According to rev-vdW-DF2, HfZr2PtTe8 in P2/m, No. 10 has a formation energy of -0.69 eV/atom.

According to SCAN, K2SnI6 in Fm-3m (remark: doubtful: it includes the strain energy of another functional's geometry) has a formation energy of -1.08 eV/atom.

At the PBEsol level, Be2Si2PAs3 in C2, No. 5 shows a formation energy of -0.24 eV/atom.

At the PBEsol level, NaCaAs in F-43m, No. 216 shows a formation energy of -0.84 eV/atom.